[transition-state theory on rev-vdW-DF2//r2SCAN+rVV10] a-SiO2 with an OH site density of 4.1 sites/nm², reaction O-H* + HfCp(NMe2)3 → O-Hf(C5H5)(NMe2)2* + HNMe2 (HfCp(NMe2)3 = (cyclopentadienyl)tris(dimethylamido)hafnium) at a full inhibitor layer of (dimethylamino)trimethylsilane (bound by SiMe3(NMe2) + H* → SiC3H9* + C2H7N; 2.8 per nm²), less one molecule per cell,, 1.45 nm² supercell, gas pressure 10 Pa (remark: not checked against measurements; one patch of a glass that a learned potential made; the slab has a lower form; with estimated vibrations): log10(r_net / s⁻¹) per site at 150 °C, competing reactions neglected = 1.0, log10(r_net / s⁻¹) per site at 250 °C, competing reactions neglected = 0.1, log10(r_net / s⁻¹) per site at 350 °C, competing reactions neglected = -0.5
[transition-state theory on r2SCAN+rVV10] clean W(110), reaction Mo(MeCp)(CO)2(NO) → Mo(MeCp)(CO)(NO)* + CO* (Mo(MeCp)(CO)2(NO) = dicarbonyl(methylcyclopentadienyl)(nitrosyl)molybdenum) at a full inhibitor layer of acetylacetone (enol) (bound by Hacac → C5H7O2* + ½ H2; 2.7 per nm²), 1.48 nm² supercell, gas pressure 10 Pa (remark: not checked against measurements; from a constrained structure, not a true saddle; the final products' energy is unknown; the top may be a constrained point on the way into the layer; with estimated vibrations): log10(r_net / s⁻¹) per site at 150 °C, competing reactions neglected = -26.7, log10(r_net / s⁻¹) per site at 250 °C, competing reactions neglected = -22.6, log10(r_net / s⁻¹) per site at 350 °C, competing reactions neglected = -19.8
[transition-state theory on rev-vdW-DF2//r2SCAN+rVV10] clean Ru(0001), reaction [C7H5O]* + Ru(EtCp)2 → EtCp* + [C7H5O]Ru(EtCp)* (Ru(EtCp)2 = bis(ethylcyclopentadienyl)ruthenium) at a full inhibitor layer of benzaldehyde (bound by benzaldehyde → C7H5O* + ½ H2; 2.5 per nm²), less one molecule per cell,, 1.57 nm² supercell, gas pressure 10 Pa (remark: not checked against measurements; the product can fall back, so it assumes a further step that takes 1 s; with estimated vibrations): log10(r_net / s⁻¹) per site at 150 °C, competing reactions neglected = -23.7, log10(r_net / s⁻¹) per site at 250 °C, competing reactions neglected = -22.0, log10(r_net / s⁻¹) per site at 350 °C, competing reactions neglected = -20.8
[transition-state theory on r2SCAN+rVV10] a-Al2O3 with an OH site density of 7.2 sites/nm², reaction O-H* + SiMe2(C2H4CF3)(NMe2) → O-SiMe2(C2H4CF3)* + HNMe2 (SiMe2(C2H4CF3)(NMe2) = (dimethylamino)dimethyl(3,3,3-trifluoropropyl)silane), 1.11 nm² supercell, gas pressure 10 Pa (remark: this method missed its lab check on sticking probabilities; a higher saddle may lie on the way; one patch of a glass that a learned potential made; the saddle covers only part of the step; the slab has a lower form): log10(r_net / s⁻¹) per site at 150 °C, competing reactions neglected = 0.6, log10(r_net / s⁻¹) per site at 250 °C, competing reactions neglected = -0.6, log10(r_net / s⁻¹) per site at 350 °C, competing reactions neglected = -1.4, log10(r_net / s⁻¹) per site at 450 °C, competing reactions neglected = -2.0
[transition-state theory on rev-vdW-DF2//r2SCAN+rVV10] a-Si3N4 with 4.3 NH2/nm² and 4.3 NH/nm², reaction [C2F3O2]* + HfCl4 → Cl* + [C2F3O2]HfCl3 at a full inhibitor layer of CF3COOH (bound by CF3COOH + NH2* → C2O2F3* + NH3; 3.4 per nm²), less one molecule per cell,, 1.16 nm² supercell, gas pressure 10 Pa (remark: not checked against measurements; its edge-sharing tetrahedra may be unusually reactive; one patch of a glass that a learned potential made; the slab has a lower form; with estimated vibrations): log10(r_net / s⁻¹) per site at 150 °C, competing reactions neglected = -14.0, log10(r_net / s⁻¹) per site at 250 °C, competing reactions neglected = -11.6, log10(r_net / s⁻¹) per site at 350 °C, competing reactions neglected = -9.9
[transition-state theory on ωB97M-V//r2SCAN+rVV10] a-HfO2 with an OH site density of 6.7 sites/nm², reaction O-H* + SiMe3(NHSiMe3) → O-SiMe3* + SiMe3(NH2) (SiMe3(NHSiMe3) = hexamethyldisilazane), 1.19 nm² supercell, gas pressure 10 Pa (remark: r2SCAN+rVV10 missed its lab check on sticking probabilities; a lower path may exist; one patch of a glass that a learned potential made): log10(r_net / s⁻¹) per site at 150 °C, competing reactions neglected = -2.9, log10(r_net / s⁻¹) per site at 250 °C, competing reactions neglected = -3.0, log10(r_net / s⁻¹) per site at 350 °C, competing reactions neglected = -3.1, log10(r_net / s⁻¹) per site at 450 °C, competing reactions neglected = -3.1
[transition-state theory on optB88-vdW//r2SCAN+rVV10] clean TiN (100) facet, reaction [C5H4N]* + Ru(PhEt)(Et-chd) → [C5H4N]Ru(PhEt)* + Et-chd (Ru(PhEt)(Et-chd) = (1-ethyl-1,4-cyclohexadiene)(ethylbenzene)ruthenium) at a full inhibitor layer of pyridine (bound by pyridine → C5H4N* + ½ H2; 4.5 per nm²), less one molecule per cell,, 1.78 nm² supercell, gas pressure 10 Pa (remark: not checked against measurements; from a constrained structure, not a true saddle; its electronic state is in doubt; the final products' energy is unknown; with estimated vibrations): log10(r_net / s⁻¹) per site at 150 °C, competing reactions neglected = -54.0, log10(r_net / s⁻¹) per site at 250 °C, competing reactions neglected = -43.9, log10(r_net / s⁻¹) per site at 350 °C, competing reactions neglected = -37.1